DFT results

[DFT-r2SCAN] initially clean Si(100)-p(2×2) (asymmetric dimers) with 5.1 HBr/nm² added, recoil ejection of SiH2 from the surface, kick along the outward normal to the group SiH2 as a whole, which has 2 Si-Si bonds to the surface and whose Si lies 2.05 Å below the highest atom, 1.18 nm² cell at 0 K: mean length of the Si-Si bonds anchoring it to the surface, before the kick = 2.34 angstrom, mean internal Si-H bond length of the group before the kick = 1.48 angstrom, total QTAIM charge of the group prior to recoil = 0.17 e